First-principles data

a-SiO₂ (4.1 OH/nm²), band of the Si-O stretch of OH bonded to Si (mixed with the bend of OH bonded to Si; motion of the slab's own bonds; the higher in wavenumber of 2 such; one mode per cell) at the reacting site before the step O-H* + SiMe2(NMe2)2 → O-SiMe(NMe2)2* + CH4, 1.5 nm² cell by GGA-PBEsol (remark: such values missed their lab check in r2SCAN+rVV10; one small patch, and a learned potential made the glass) => ω_harm 1057 1/cm